Relaxed structures from a DFT study of an O vacancy near the interface of amorphous La2O3 on amorphous HfO2

They can include metastable forms and reference structures, such as a clean host or a free molecule. Learned potentials proposed many of the starting structures, and made any amorphous part.

A periodic cell (Hf40La36O133, charge -1, net moment 1 μB), relaxed in r2SCAN:
209
Lattice="11 0 0 0 11 0 0 0 24.8596" pbc="T T T"
La 1.925 9.181 0.04
O 4.455 6.164 0.31
Hf 9.587 7.062 0.29
O 8.261 2.228 0.374
La 1.157 4.779 0.483
O 0.488 7.433 0.832
O 0.676 10.841 0.827
La 7.672 10.545 0.98
La 4.429 1.917 1.077
O 8.768 8.434 1.412
La 7.38 4.393 1.533
O 0.339 2.934 1.562
O 9.473 5.483 1.569
O 5.863 8.58 1.575
O 2.827 8.591 2.016
O 6.017 0.568 2.296
O 4.363 3.724 2.471
La 4.063 6.012 2.849
La 0.704 0.687 2.929
O 1.542 5.604 2.926
O 9.319 0.023 3.14
O 3.195 0.833 3.081
O 6.383 5.841 3.109
La 4.527 9.774 3.194
La 0.819 7.85 3.251
La 7.699 7.76 3.451
O 8.074 3.519 3.591
La 10.47 4.181 3.568
La 7.571 1.236 4.043
O 9.79 7.798 4.425
O 1.075 9.954 4.429
La 3.596 2.713 4.505
O 6.544 9.421 4.537
O 3.853 8.065 4.875
O 4.167 4.947 5.077
O 5.76 2.232 5.321
La 6.52 4.54 5.382
La 9.899 10.029 5.685
O 10.217 4.372 5.802
O 7.333 6.685 5.83
O 8.44 0.801 6.195
La 2.636 10.449 6.21
La 2.671 6.405 6.473
O 0.7 7.595 6.492
La 5.67 8.27 6.514
La 9.628 6.516 6.609
O 2.767 1.896 6.651
La 0.486 2.62 6.941
O 5.065 10.49 7.106
O 0.595 10.782 7.177
La 6.624 1.263 7.499
O 9.186 8.794 7.648
O 1.702 4.498 7.715
O 6.446 3.656 7.761
O 3.111 8.64 7.76
O 4.338 5.792 7.944
La 3.877 3.461 8.266
La 0.659 8.805 8.547
O 9.632 5.943 8.896
O 5.909 8.101 9.054
O 0.502 2.243 9.291
La 4.445 9.975 9.356
O 4.471 1.395 9.512
La 7.805 4.644 9.563
O 7.188 10.982 9.588
La 8.066 8.839 9.702
La 0.57 4.9 9.984
La 4.046 6.617 10.012
O 1.753 7.082 10.025
O 2.154 10.267 9.991
La 9.671 1.008 10.187
O 2.883 3.953 10.407
O 10.264 9.62 10.385
La 2.135 1.391 10.71
O 9.498 3.578 10.702
O 5.923 4.06 11.119
La 6.121 1.709 11.28
O 3.983 8.575 11.58
O 7.791 6.025 11.665
La 1.354 8.836 11.763
O 8.372 1.203 12.126
O 0.126 1.305 12.237
O 3.877 1.598 12.365
O 4.444 5.88 12.356
O 10.832 7.074 12.363
O 7.69 9.548 12.36
O 1.001 4.65 12.473
La 3.184 3.884 12.796
Hf 6.4 5.145 12.795
La 9.705 3.238 12.939
La 8.706 7.667 13.087
O 2.081 10.695 13.235
Hf 4.275 7.695 13.34
O 7.242 3.328 13.357
O 6.064 0.765 13.623
O 2.267 7.494 13.599
Hf 8.079 10.99 13.639
O 6.265 7.194 13.689
Hf 0.784 6.171 13.845
Hf 3.912 0.359 14.015
Hf 0.457 0.55 14.141
O 9.919 9.868 14.129
O 4.456 9.429 14.436
O 5.257 4.39 14.487
O 9.602 1.469 14.566
O 1.337 2.281 14.644
O 10.637 4.573 14.755
O 7.943 5.836 14.818
Hf 6.317 2.479 14.949
O 2.422 5.03 14.906
O 10.345 7.244 15.036
O 4.209 2.01 15.058
O 7.675 8.979 15.438
O 4.49 7.056 15.497
O 7.506 0.795 15.689
Hf 6.603 7.122 15.751
O 2.733 10.869 15.899
Hf 1.16 3.711 15.998
O 8.105 3.346 16.069
Hf 4.159 4.895 16.126
Hf 9.741 8.923 16.059
O 0.01 0.017 16.211
Hf 9.404 5.423 16.161
Hf 3.983 9.087 16.418
O 5.136 0.018 16.47
Hf 9.31 1.439 16.679
O 5.484 3.021 16.868
O 2.948 3.432 16.888
O 0.413 5.673 16.904
O 8.684 7.184 17.037
Hf 6.853 10.27 17.039
Hf 3.791 1.53 17.17
O 10.698 2.911 17.17
O 5.964 5.576 17.216
O 2.251 8.37 17.179
O 5.791 8.453 17.231
O 8.851 10.44 17.432
O 3.363 6.042 17.638
Hf 1.47 10.339 17.55
O 10.869 8.918 17.738
Hf 7.131 3.662 17.876
O 1.869 1.377 18.038
O 8.779 4.883 18.069
O 7.918 1.819 18.21
Hf 1.443 6.624 18.297
O 3.511 10.311 18.263
O 1.438 4.506 18.997
Hf 4.849 6.249 18.972
O 6.265 10.342 18.982
O 10.131 1.046 19.12
O 4.63 1.699 19.131
Hf 0.588 2.631 19.171
Hf 8.902 6.527 19.197
O 8.477 8.51 19.209
Hf 9.865 10.008 19.326
O 10.87 6.968 19.643
O 0.947 10.303 19.558
O 6.857 6.504 19.666
O 4.45 4.555 19.839
O 7.04 3.424 19.875
Hf 4.483 10.804 19.945
O 2.725 6.65 20.081
O 4.787 7.959 20.058
Hf 6.691 8.638 20.141
O 9.951 3.3 20.307
Hf 8.45 1.858 20.36
O 1.723 2.61 20.844
Hf 5.258 2.846 20.807
Hf 2.434 4.683 20.824
O 8.485 10.753 20.779
O 10.349 9.124 21.242
O 3.165 9.664 21.154
O 9.074 5.886 21.262
O 5.751 9.964 21.403
O 0.645 5.219 21.478
Hf 1.232 9.956 21.471
O 4.14 1.072 21.647
O 6.72 1.683 21.644
Hf 3.621 7.658 21.833
O 7.564 7.961 21.789
Hf 10.82 7.032 21.934
O 3.711 3.503 22.048
Hf 10.132 4.044 22.271
O 6.081 4.267 22.264
O 9.114 2.187 22.412
Hf 7.331 5.944 22.436
O 1.542 8.131 22.423
Hf 8.557 9.582 22.547
O 2.986 5.861 22.575
O 1.084 0.451 22.68
O 5.364 6.717 22.665
Hf 2.455 2.045 22.849
Hf 5.005 10.725 23.121
O 8.383 4.405 23.34
O 0.656 3.137 23.365
O 9.69 8.088 23.356
Hf 7.272 2.578 23.495
Hf 4.481 4.784 23.62
O 10.617 5.755 23.637
O 4.112 8.836 23.646
O 6.713 9.439 23.83
O 9.075 10.754 23.976
O 3.358 0.59 24.101
O 6.068 0.983 24.208
O 3.063 3.442 24.439
O 7.4 6.609 24.399
La 10.456 1.482 24.577
Hf 5.697 7.772 24.633
O 5.857 3.625 24.7

A periodic cell (Hf40La36O133, charge +2), relaxed in HSE06:
209
Lattice="11 0 0 0 11 0 0 0 24.8596" pbc="T T T"
La 2.03 9.191 0.101
La 1.196 4.706 0.272
O 4.468 6.162 0.294
Hf 9.691 7.138 0.315
O 8.304 2.183 0.395
O 0.63 7.383 0.792
La 7.633 10.528 0.922
O 0.863 10.913 0.919
La 4.53 2.009 0.972
La 7.744 4.345 1.43
O 0.312 3.069 1.517
O 8.935 8.52 1.49
O 5.995 8.563 1.564
O 9.605 5.669 1.739
O 2.881 8.617 2.088
O 5.95 0.574 2.303
O 3.786 3.572 2.491
La 4.09 5.838 2.76
O 6.441 5.653 2.994
La 0.816 0.624 3.08
La 0.718 7.8 3.2
La 4.66 9.709 3.249
O 9.474 0.18 3.384
La 7.738 7.635 3.402
O 8.265 3.499 3.592
La 10.719 4.171 3.691
O 1.652 5.744 3.678
O 3.178 0.409 4.047
La 7.604 1.294 3.986
O 0.872 9.736 4.402
O 9.735 7.728 4.507
O 6.577 9.222 4.549
O 0.977 2.433 4.551
La 3.502 2.695 4.654
O 4.383 4.966 4.91
O 3.767 8.041 5.097
La 6.615 4.525 5.21
O 5.799 2.279 5.348
La 9.827 10.013 5.641
O 7.344 6.572 5.925
O 10.453 4.431 6.014
La 2.612 9.966 6
O 8.481 0.902 6.138
La 2.605 6.109 6.135
O 0.824 7.531 6.603
La 5.658 8.12 6.633
La 9.654 6.568 6.67
O 2.581 3.393 6.821
La 0.434 2.476 6.903
O 0.652 10.9 6.993
O 5.02 10.449 7.09
La 6.6 1.173 7.396
O 9.213 8.834 7.66
O 4.209 5.869 7.838
O 3.103 8.669 8.023
O 6.546 3.469 8.072
La 4.17 3.602 8.512
La 0.672 8.92 8.541
O 9.606 6.039 8.996
O 5.943 8.179 9.068
O 0.495 2.376 9.26
La 4.337 10.034 9.355
O 7.443 0.282 9.527
O 4.405 1.435 9.559
La 7.755 4.811 9.626
La 8.071 8.995 9.696
La 3.824 6.769 9.926
O 1.56 7.207 10.069
O 2.05 10.395 10.053
La 9.701 1.057 10.266
O 2.788 4.352 10.314
La 0.387 5.173 10.319
O 10.25 9.674 10.384
La 2.085 1.481 10.733
O 9.233 3.474 10.668
O 5.84 4.082 11.098
La 6.117 1.777 11.352
O 3.869 8.635 11.556
O 7.824 5.953 11.748
La 1.257 8.913 11.809
O 8.329 1.203 12.17
O 0.072 1.365 12.233
O 4.417 5.955 12.284
O 10.783 6.979 12.321
O 7.685 9.536 12.316
O 3.839 1.718 12.37
O 0.933 4.609 12.519
La 3.168 3.999 12.752
Hf 6.325 5.176 12.801
La 9.569 3.236 12.997
La 8.67 7.659 13.115
O 2.032 10.758 13.217
O 7.151 3.327 13.333
Hf 4.225 7.741 13.306
O 6.013 0.768 13.596
O 2.216 7.504 13.562
Hf 8.043 10.956 13.65
O 6.225 7.207 13.66
Hf 0.746 6.183 13.882
Hf 3.857 0.4 13.997
O 9.89 9.874 14.106
Hf 0.412 0.585 14.16
O 4.401 9.467 14.409
O 5.186 4.404 14.452
O 9.566 1.481 14.57
O 1.313 2.282 14.654
O 10.587 4.58 14.759
O 7.908 5.869 14.847
O 2.384 5.04 14.878
Hf 6.277 2.466 14.962
O 10.326 7.268 15.015
O 4.2 2.002 15.083
O 7.668 8.977 15.426
O 4.449 7.08 15.458
O 7.476 0.777 15.672
Hf 6.541 7.14 15.732
O 2.715 10.886 15.903
Hf 1.129 3.714 15.991
O 8.06 3.317 16.058
Hf 4.123 4.91 16.117
Hf 9.736 8.96 16.079
Hf 9.398 5.484 16.168
O 10.983 10.998 16.197
Hf 3.948 9.119 16.402
O 5.117 0.023 16.495
Hf 9.277 1.449 16.699
O 5.456 3.051 16.862
O 2.921 3.446 16.867
O 0.415 5.688 16.891
Hf 6.83 10.261 17.037
O 8.74 7.231 17.071
Hf 3.777 1.541 17.172
O 10.687 2.908 17.175
O 5.939 5.598 17.189
O 2.233 8.389 17.188
O 5.758 8.462 17.194
O 8.828 10.436 17.432
O 3.358 6.057 17.637
Hf 1.459 10.358 17.568
O 10.864 8.954 17.761
Hf 7.115 3.676 17.859
O 1.863 1.392 18.039
O 8.755 4.904 18.043
O 7.888 1.825 18.208
Hf 1.45 6.623 18.301
O 3.493 10.323 18.268
O 1.438 4.51 19.005
Hf 4.855 6.265 18.963
O 6.266 10.301 18.99
O 10.111 1.06 19.081
O 4.641 1.691 19.139
Hf 0.59 2.632 19.167
Hf 8.907 6.536 19.194
O 8.5 8.514 19.258
Hf 9.87 10.02 19.336
O 6.87 6.529 19.64
O 0.941 10.344 19.585
O 10.879 6.956 19.665
O 4.48 4.567 19.831
O 7.05 3.434 19.864
Hf 4.492 10.792 19.938
O 2.738 6.649 20.084
O 4.808 7.944 20.092
Hf 6.711 8.628 20.175
Hf 8.455 1.863 20.339
O 9.961 3.287 20.321
O 1.737 2.616 20.85
Hf 5.285 2.847 20.779
Hf 2.458 4.681 20.808
O 8.519 10.772 20.807
O 3.18 9.654 21.156
O 9.094 5.855 21.291
O 10.374 9.127 21.253
O 5.763 9.961 21.41
O 0.68 5.204 21.522
Hf 1.255 9.955 21.485
O 6.735 1.693 21.637
O 4.151 1.061 21.654
Hf 3.634 7.661 21.837
O 7.61 7.96 21.829
Hf 10.854 7.023 21.922
O 3.759 3.51 22.018
Hf 10.141 4.03 22.272
O 6.159 4.237 22.319
O 9.117 2.191 22.426
O 1.572 8.124 22.421
Hf 7.4 5.947 22.501
O 3.033 5.853 22.577
Hf 8.623 9.584 22.551
O 1.143 0.434 22.724
O 5.426 6.689 22.698
Hf 2.51 2.023 22.81
Hf 5.043 10.722 23.12
O 0.666 3.117 23.385
O 8.43 4.392 23.439
O 9.759 8.095 23.367
Hf 7.312 2.575 23.471
Hf 4.539 4.796 23.582
O 10.619 5.739 23.657
O 4.154 8.834 23.655
O 6.741 9.451 23.849
O 9.135 10.718 24.025
O 3.443 0.619 24.138
O 6.126 0.991 24.198
O 3.115 3.425 24.376
O 7.487 6.635 24.455
La 10.529 1.437 24.632
Hf 5.736 7.749 24.636
O 5.903 3.651 24.791

A periodic cell (Hf40La36O133, charge +2), relaxed in HSE06:
209
Lattice="11 0 0 0 11 0 0 0 24.8596" pbc="T T T"
La 1.952 9.192 0.042
O 4.471 6.143 0.319
Hf 9.609 7.109 0.264
O 8.248 2.231 0.391
La 1.138 4.741 0.46
O 0.52 7.446 0.798
La 7.553 10.482 0.919
La 4.501 1.971 0.953
O 0.714 10.842 0.969
La 7.427 4.396 1.446
O 9.465 5.464 1.453
O 8.867 8.468 1.508
O 5.944 8.584 1.542
O 0.367 2.917 1.752
O 2.862 8.628 2.023
O 5.947 0.59 2.321
O 4.211 3.623 2.5
O 1.586 5.602 2.843
La 4.042 5.893 2.808
La 0.742 0.675 2.976
O 6.372 5.81 3.096
La 0.832 7.825 3.172
La 4.623 9.695 3.221
La 7.784 7.597 3.441
O 9.532 0.277 3.493
La 10.405 4.456 3.507
O 8.091 3.585 3.58
O 3.086 0.538 3.788
La 7.589 1.332 3.995
O 9.929 6.808 4.147
O 0.838 9.831 4.448
O 6.744 9.344 4.52
La 3.755 2.646 4.585
O 3.932 8.184 4.976
O 4.186 4.966 5.086
O 5.848 2.288 5.326
La 6.516 4.617 5.391
O 10.506 4.156 5.734
La 9.791 10.111 5.756
O 7.431 6.669 5.858
La 2.6 10.432 6.046
O 8.452 0.897 6.179
O 0.714 7.533 6.537
La 5.784 8.355 6.508
O 2.686 1.949 6.575
La 9.758 6.372 6.61
La 2.762 6.462 6.554
O 5.072 10.534 7.038
O 0.513 10.911 7.09
La 0.543 2.624 7.16
La 6.595 1.272 7.482
O 9.2 8.701 7.639
O 6.505 3.613 7.816
O 1.798 4.544 7.808
O 3.076 8.718 7.753
O 4.438 5.812 8.011
La 3.934 3.509 8.393
La 0.681 8.894 8.503
O 9.714 5.628 8.834
O 5.902 8.245 9.069
La 4.331 10.078 9.296
O 4.672 1.42 9.448
O 0.398 2.416 9.439
O 7.501 0.165 9.49
La 7.688 4.761 9.552
La 8.064 8.935 9.695
La 0.725 5.023 9.991
La 4.133 6.748 10.043
O 1.812 7.146 9.97
O 2.092 10.388 9.975
La 9.678 0.932 10.271
O 2.877 3.883 10.433
O 10.279 9.554 10.351
O 8.631 3.063 10.579
La 2.058 1.44 10.878
O 5.832 4.144 11.119
La 6.255 1.838 11.333
O 3.945 8.63 11.582
O 7.856 5.938 11.707
La 1.364 8.835 11.755
O 8.383 1.078 12.234
O 0.068 1.361 12.25
O 3.894 1.646 12.34
O 4.423 5.935 12.339
O 10.842 7.078 12.32
O 7.678 9.469 12.321
O 0.985 4.64 12.428
La 3.21 3.92 12.808
Hf 6.369 5.172 12.819
La 9.569 3.177 12.913
La 8.719 7.62 13.086
O 2.036 10.766 13.17
O 7.181 3.306 13.326
Hf 4.25 7.727 13.355
O 6.032 0.756 13.61
O 2.242 7.496 13.569
O 6.248 7.2 13.669
Hf 8.009 10.864 13.686
Hf 0.766 6.153 13.812
Hf 3.883 0.386 13.982
Hf 0.42 0.571 14.183
O 9.884 9.87 14.151
O 4.415 9.46 14.431
O 5.224 4.394 14.47
O 9.615 1.534 14.592
O 1.364 2.271 14.624
O 10.587 4.549 14.702
O 7.906 5.836 14.811
O 2.393 5.033 14.88
Hf 6.291 2.451 14.96
O 10.319 7.226 15.008
O 4.201 2.006 15.053
O 7.651 8.996 15.407
O 4.472 7.072 15.478
O 7.494 0.782 15.683
Hf 6.578 7.137 15.742
O 2.705 10.877 15.892
Hf 1.129 3.704 15.961
O 8.061 3.329 16.06
Hf 4.131 4.902 16.121
Hf 9.394 5.437 16.134
Hf 9.716 8.909 16.07
O 10.991 0.029 16.215
Hf 3.954 9.116 16.418
O 5.115 0.034 16.488
Hf 9.29 1.446 16.693
O 5.452 3.035 16.859
O 2.914 3.438 16.858
O 0.398 5.663 16.878
O 8.668 7.202 17.017
Hf 6.827 10.277 17.048
Hf 3.764 1.54 17.163
O 10.688 2.916 17.168
O 5.935 5.587 17.213
O 2.232 8.38 17.188
O 5.773 8.469 17.204
O 8.829 10.427 17.424
O 3.348 6.043 17.637
Hf 1.45 10.35 17.56
O 10.851 8.932 17.741
Hf 7.106 3.672 17.858
O 1.853 1.387 18.049
O 8.748 4.901 18.038
O 7.883 1.822 18.209
Hf 1.429 6.609 18.283
O 3.485 10.323 18.257
O 1.422 4.5 19.004
Hf 4.835 6.248 18.97
O 6.244 10.327 18.992
O 10.095 1.057 19.083
O 4.608 1.699 19.137
Hf 0.565 2.628 19.162
Hf 8.886 6.526 19.191
O 8.464 8.505 19.224
Hf 9.844 10.013 19.316
O 10.855 6.95 19.639
O 0.913 10.332 19.569
O 6.844 6.51 19.686
O 4.431 4.561 19.848
O 7.013 3.428 19.861
Hf 4.461 10.806 19.936
O 2.703 6.649 20.082
O 4.773 7.952 20.061
Hf 6.676 8.635 20.151
Hf 8.427 1.864 20.331
O 9.926 3.283 20.329
Hf 5.241 2.85 20.791
Hf 2.417 4.68 20.812
O 8.487 10.768 20.787
O 1.675 2.612 20.876
O 3.143 9.666 21.149
O 10.338 9.128 21.241
O 9.067 5.889 21.267
O 5.724 9.962 21.402
O 0.634 5.197 21.502
Hf 1.213 9.966 21.476
O 6.709 1.698 21.637
O 4.116 1.067 21.655
Hf 3.592 7.667 21.81
O 7.562 7.984 21.811
Hf 10.82 7.019 21.918
O 3.692 3.499 22.042
Hf 10.12 4.03 22.286
O 6.075 4.261 22.281
O 9.102 2.172 22.45
Hf 7.331 5.954 22.428
O 1.532 8.143 22.419
Hf 8.579 9.592 22.534
O 2.981 5.866 22.568
O 1.081 0.419 22.749
O 5.357 6.713 22.675
Hf 2.425 2.045 22.843
Hf 4.984 10.722 23.104
O 8.364 4.407 23.345
O 9.703 8.096 23.346
O 0.606 3.105 23.443
Hf 7.277 2.583 23.458
Hf 4.464 4.802 23.578
O 10.611 5.757 23.644
O 4.095 8.84 23.649
O 6.692 9.45 23.833
O 9.077 10.709 24.037
O 3.369 0.612 24.133
O 6.075 0.976 24.198
O 3.044 3.453 24.429
O 7.412 6.634 24.399
La 10.419 1.449 24.627
Hf 5.679 7.752 24.612
O 5.834 3.614 24.71

A periodic cell (Hf40La36O133, charge +1, net moment 1 μB), relaxed in HSE06:
209
Lattice="11 0 0 0 11 0 0 0 24.8596" pbc="T T T"
La 1.973 9.21 0.059
O 4.475 6.15 0.308
Hf 9.637 7.11 0.268
O 8.257 2.229 0.381
La 1.113 4.725 0.49
O 0.534 7.472 0.796
La 7.591 10.477 0.939
O 0.775 10.889 0.939
La 4.516 1.974 0.96
La 7.526 4.383 1.421
O 9.55 5.46 1.452
O 8.873 8.455 1.507
O 5.965 8.572 1.545
O 0.308 2.927 1.643
O 2.875 8.614 2.029
O 5.956 0.576 2.303
O 4.128 3.605 2.491
La 4.043 5.87 2.793
O 1.581 5.61 2.879
La 0.726 0.682 3.015
O 6.391 5.769 3.078
La 0.817 7.823 3.182
La 4.624 9.687 3.233
O 9.468 0.198 3.393
La 7.778 7.592 3.438
O 8.125 3.561 3.553
La 10.46 4.401 3.602
O 3.118 0.496 3.837
La 7.585 1.321 3.978
O 9.916 6.823 4.154
O 0.831 9.836 4.448
O 6.714 9.315 4.525
La 3.661 2.656 4.601
O 3.902 8.199 4.997
O 4.209 4.974 5.06
O 5.84 2.306 5.312
La 6.537 4.592 5.319
O 7.396 6.661 5.846
La 9.808 10.127 5.754
O 10.287 4.251 5.863
La 2.607 10.426 6.062
O 8.435 0.898 6.151
La 2.741 6.464 6.525
O 0.703 7.571 6.514
La 5.77 8.312 6.521
La 9.71 6.426 6.615
O 2.815 1.962 6.712
La 0.577 2.647 7.038
O 5.067 10.498 7.067
O 0.533 10.884 7.106
La 6.577 1.258 7.442
O 9.155 8.777 7.623
O 1.768 4.561 7.755
O 3.074 8.662 7.784
O 6.496 3.55 7.934
O 4.418 5.815 7.985
La 3.932 3.499 8.364
La 0.668 8.867 8.508
O 9.683 5.838 8.893
O 5.922 8.22 9.077
La 4.326 10.016 9.299
O 0.491 2.373 9.358
O 7.489 0.256 9.493
O 4.536 1.378 9.546
La 7.737 4.787 9.581
La 8.065 8.986 9.682
La 0.644 4.969 9.963
La 4.061 6.697 10.027
O 1.762 7.114 9.995
O 2.09 10.34 9.979
La 9.716 0.995 10.239
O 10.271 9.6 10.344
O 2.888 3.962 10.424
O 9.027 3.293 10.596
La 2.126 1.431 10.781
O 5.887 4.11 11.128
La 6.162 1.806 11.33
O 3.94 8.609 11.569
O 7.836 5.973 11.718
La 1.346 8.842 11.752
O 8.36 1.161 12.168
O 0.094 1.356 12.225
O 4.433 5.921 12.336
O 10.816 7.114 12.349
O 7.689 9.53 12.31
O 3.878 1.668 12.369
O 0.954 4.664 12.426
La 3.172 3.936 12.796
Hf 6.375 5.169 12.824
La 9.607 3.223 12.904
La 8.694 7.665 13.09
O 2.048 10.749 13.189
O 7.197 3.321 13.343
Hf 4.25 7.724 13.34
O 6.034 0.771 13.602
O 2.243 7.493 13.563
Hf 8.043 10.948 13.649
O 6.245 7.211 13.673
Hf 0.752 6.175 13.815
Hf 3.88 0.386 13.998
Hf 0.425 0.579 14.148
O 9.885 9.881 14.131
O 4.415 9.456 14.426
O 5.22 4.392 14.471
O 9.591 1.508 14.554
O 1.339 2.286 14.623
O 10.594 4.572 14.717
O 7.905 5.846 14.819
O 2.39 5.04 14.881
Hf 6.293 2.469 14.958
O 10.316 7.245 15.02
O 4.203 2.006 15.069
O 7.657 8.992 15.419
O 4.469 7.072 15.476
O 7.49 0.786 15.673
Hf 6.574 7.14 15.743
O 2.712 10.882 15.894
Hf 1.129 3.717 15.968
O 8.067 3.326 16.059
Hf 4.131 4.906 16.119
Hf 9.398 5.464 16.139
Hf 9.721 8.937 16.064
O 10.991 0.029 16.197
Hf 3.955 9.115 16.415
O 5.118 0.029 16.482
Hf 9.287 1.453 16.673
O 5.459 3.042 16.864
O 2.917 3.441 16.859
O 0.402 5.671 16.885
O 8.68 7.214 17.031
Hf 6.833 10.274 17.035
Hf 3.772 1.543 17.165
O 10.691 2.91 17.164
O 5.939 5.591 17.206
O 2.232 8.385 17.185
O 5.769 8.469 17.204
O 8.832 10.444 17.424
O 3.354 6.05 17.634
Hf 1.452 10.358 17.554
O 10.852 8.95 17.737
Hf 7.117 3.674 17.859
O 1.858 1.389 18.044
O 8.756 4.907 18.035
O 7.904 1.83 18.205
Hf 1.439 6.614 18.289
O 3.49 10.326 18.255
O 1.431 4.507 18.998
Hf 4.843 6.255 18.967
O 6.253 10.326 18.983
O 10.111 1.058 19.108
O 4.62 1.7 19.133
Hf 0.573 2.635 19.164
Hf 8.895 6.533 19.19
O 8.477 8.512 19.226
Hf 9.855 10.017 19.323
O 10.865 6.961 19.637
O 0.928 10.326 19.566
O 6.853 6.519 19.668
O 4.447 4.564 19.84
O 7.027 3.431 19.86
Hf 4.473 10.806 19.934
O 2.719 6.653 20.074
O 4.787 7.955 20.065
Hf 6.69 8.639 20.152
Hf 8.443 1.867 20.338
O 9.94 3.296 20.322
Hf 5.254 2.852 20.789
Hf 2.432 4.685 20.81
O 8.49 10.767 20.79
O 1.696 2.619 20.863
O 3.158 9.667 21.145
O 10.35 9.135 21.243
O 9.075 5.889 21.266
O 5.738 9.966 21.398
O 0.647 5.205 21.491
Hf 1.229 9.965 21.474
O 4.132 1.069 21.648
O 6.718 1.696 21.631
Hf 3.611 7.67 21.817
O 7.574 7.981 21.808
Hf 10.831 7.024 21.92
O 3.709 3.502 22.034
Hf 10.137 4.035 22.284
O 6.094 4.257 22.286
O 9.107 2.182 22.431
Hf 7.347 5.954 22.442
O 1.547 8.142 22.415
Hf 8.584 9.595 22.543
O 3.003 5.866 22.554
O 1.103 0.427 22.733
O 5.378 6.713 22.674
Hf 2.444 2.049 22.841
Hf 5.004 10.727 23.105
O 9.711 8.096 23.344
O 0.626 3.109 23.416
O 8.384 4.407 23.36
Hf 7.287 2.582 23.456
Hf 4.475 4.798 23.587
O 10.623 5.763 23.631
O 4.115 8.842 23.644
O 6.71 9.45 23.834
O 9.092 10.709 24.039
O 3.393 0.616 24.125
O 6.094 0.981 24.189
O 3.062 3.447 24.419
O 7.429 6.632 24.407
La 10.454 1.454 24.633
Hf 5.696 7.753 24.618
O 5.855 3.625 24.723
